DFT results

Crystal	Symmetry	System	Theory	Valence band maximum below the vacuum level [eV]
LiScO2	P41212, tetragonal	(001) facet, 6.6 Å slab	rSCAN	5.26
WSSe	P-3m1, trigonal	two-dimensional structure, 2 layers thick	PBE+D3(BJ)	4.48
claudetite (As2O3)	P21/c	sheet, 1 layer	DFT (LDA)	6.27
anatase-type ZrO2	-	(110) facet, 7.1 Å slab	DFT-PBEsol	5.91